Calculations on tetragonal W₂B(101) on top of hexagonal Dy(101̄0) with r2SCAN+rVV10 yield a work of separation of 3.73 J m-2, a shortest nearest-neighbor distance across the interface of 2.52 Å and a contact potential across the interface of 0.950 eV.
With r2SCAN+rVV10, we obtain for tetragonal Sn(110) on top of D03-ordered Fe₃Al(100) a work of separation of 2.72 J m-2, a shortest nearest-neighbor distance across the interface of 2.66 Å and a contact potential across the interface of 0.514 eV.
Calculations on C2/c Cu6Sn5(001) on Fd-3m Si(100) with r2SCAN+rVV10 (remark: this method failed a lab check: work of separation) yield a work of separation of 1.89 J m-2.
Calculations on cubic SrTiO₃(100) on top of orthorhombic La₃TaO₇(100), lattice match 2 with r2SCAN+rVV10 yield a work of separation of 1.70 J m-2, a shortest nearest-neighbor distance across the interface of 1.88 Å and an interface dipole of 3.39 eV.
With r2SCAN+rVV10, we obtain for orthorhombic CaTiO₃(010) on top of normal spinel MgIn₂S₄(100) a work of separation of 0.710 J m-2, a shortest nearest-neighbor distance across the interface of 2.17 Å and an interface dipole of -1.11 eV.
With r2SCAN+rVV10, we obtain for rhombohedral LiRhO₂(0001) on top of cubic ZrO₂(111) a work of separation of 0.652 J m-2, a shortest nearest-neighbor distance across the interface of 1.96 Å and an interface dipole of -0.439 eV.
With r2SCAN+rVV10, we obtain for Fm-3m NaBr(100) on R3m KNO3(11-20) a work of separation of 0.294 J m-2, a shortest nearest-neighbor distance across the interface of 2.35 Å and an interface dipole of 0.523 eV.
Calculations on Im-3m Mo(110) on I4/m Ti5Te4(100) with r2SCAN+rVV10 yield a work of separation of 1.52 J m-2, a shortest nearest-neighbor distance across the interface of 2.65 Å and a contact potential across the interface of 0.864 eV.